{"compound": "SiC", "space_group": "P6_3mc", "system": "N_Si at the C core of the vacancy-type Frank partial, 4H polytype, b = 1/4[0001], u = ⟨11-20⟩, stacking-fault plane (0001), lowest-energy core model found, linear defect density 1 per 12.3 Å", "method": "HSE06 on r2SCAN geometries", "remark": "not checked against measurements", "most stable charge state at the dislocation core with the Fermi level at mid-gap [e]": 1, "lowest-formation-energy charge state in the bulk crystal, EF at midgap [e]": 1, "(+1/0) transition level above the bulk valence band maximum for the defect at the dislocation core [eV]": 1.62, "+1/0 charge-state transition energy in the bulk crystal, away from the dislocation, referenced to the bulk valence band edge [eV]": 1.84, "0/-1 charge-state transition energy in the bulk crystal, away from the dislocation, referenced to the bulk valence band edge [eV]": 2.13}
{"compound": "AlAs", "space_group": "F-43m", "system": "Mg substituting for Al at the Al core of a 90° Shockley partial, Burgers vector 1/6⟨112⟩, line along ⟨110⟩, glide plane (111), core structure: glide set, with the double-period reconstruction, one defect per 16.1 Å of line", "method": "HSE06 on r2SCAN geometries", "remark": "not checked against measurements", "most stable charge state at the dislocation core with the Fermi level at mid-gap [e]": 1, "lowest-formation-energy charge state in the bulk crystal, EF at midgap [e]": -1}
{"compound": "isolated La atom dissolved in borosilicate glass (B/Si = 4/15)", "system": "EF = Eg/2 above the VBM", "method": "r2SCAN", "remark": "not checked against measurements; the glass is a bond-switching model", "equilibrium charge state [e]": 1}
{"compound": "BAs", "space_group": "F-43m", "system": "C on As's site at the As core of the 90° Shockley partial, Burgers vector 1/6⟨112⟩, line along ⟨110⟩, glide plane (111), core structure: glide set, with the double-period reconstruction, one defect per 13.5 Å of line", "method": "HSE06 on r2SCAN geometries", "remark": "not checked against measurements", "stable q (core site, EF 46% of the way from VBM to CBM) [e]": -1, "thermodynamically stable defect charge state in bulk, EF at 46% of the band gap above the VBM [e]": -1}